Calculated properties

In2SeI4 (space group I4/mmm) / DFT-LDA / formation energy from the elements: -0.48 eV atom⁻¹
orthorhombic La2MgO4 (space group Imma), in the MgY2O4 lattice / HSE06 hybrid DFT / calculated lowest direct band-gap energy E_dir: 3.684 eV